Simulation summary

According to HSE06 hybrid DFT, Ni2PdO4 (Cmmm) has a calculated band gap of 3.32 eV.